Computed values

CsNaMoCl6 (space group P312), +2.4% biaxial strain in the (0001) plane; TASK; magnetic moment per atom: 0.22 μB per atom
rhombohedral aluminum carbide, biaxial ε∥ = -1%, (10-10) plane; r²SCAN; minimum optical phonon frequency ω_min at the Γ point (imaginary modes negative): 178.9 cm^-1; average κL at room temperature: 31.06 W/(m K); phonon thermal conductivity perpendicular to the c-axis at room temperature: 31.78 W/(m K); κL,c(300 K): 29.61 W/(m K); mean κ_lat of the monoisotopic crystal at room temperature: 31.11 W/(m K)